Rh2ZnPdBi8 (I4/mmm, #139) | r2SCAN meta-GGA | volume 26 Å³ per atom
SbAgSe2 (R-3m) | DFT (PBEsol) | volume 23 Å³ per atom
BaMgAsF (P4/nmm, #129) | DFT (PBEsol) | volume 23 Å³ per atom
BaSrCd2Hg2 (Imm2, #44) | r2SCAN meta-GGA | volume 29 Å³ per atom
Mg2Zn8Se2Te3S5 (Pm, #6) | DFT (PBEsol) | volume 23 Å³ per atom
Rh3Pd (I4/mmm, #139) | r2SCAN meta-GGA | volume 14 Å³ per atom
MgAl2Se4 (R-3m, #166) | rVV10 | volume 25 Å³ per atom
In2Ga2PSb3 (P3m1, #156) | r2SCAN meta-GGA | volume 30 Å³ per atom
Pt5Ag (Cmmm) | DFT (PBEsol) | volume 15 Å³ per atom
La3YBiSb3 (Amm2, #38) | r2SCAN meta-GGA | volume 34 Å³ per atom
V4Cr5 (C2/m, #12) | vdW-DF2 | volume 13 Å³ per atom
Ir7NiSn2Ge2 (Cm, #8) | SevenNet-l3i5 (machine-learned potential) | volume 15 Å³ per atom